{"formula": "cubic HfAuCu4", "sg": "F-43m, cubic", "case": "at 4 GPa", "xc": "PET-OMat-S (machine-learned potential)", "lowest optical phonon at the zone centre (negative if imaginary) [cm⁻¹]": 106.1}
{"formula": "orthorhombic YScB4", "sg": "Pmmm, orthorhombic", "case": "superlattice, 1/1 stacking", "xc": "r2SCAN+D3(BJ)-ATM", "density of states within about 0.4 eV of the Fermi level [states/eV per atom]": 0.291, "Drude plasma energy (mean over directions) [eV]": 4.877, "resistivity times mean free path, ρλ (mean over directions) [10⁻¹⁶ Ω m²]": 12.51}
{"formula": "orthorhombic Ni6TaSb", "sg": "Cmmm, orthorhombic", "xc": "PET-OMat-S (machine-learned potential)", "lowest optical phonon at the zone centre (negative if imaginary) [cm⁻¹]": 87.10}
{"formula": "tetragonal copper indium telluride", "sg": "I-42d, tetragonal", "case": "(110) in-plane biaxial strain of -1.5%", "xc": "PET-OMAD-S (machine-learned potential)", "energy relative to the unstrained cell [meV/atom]": 3.494, "mean in-plane stress, positive in tension [GPa]": -1.280}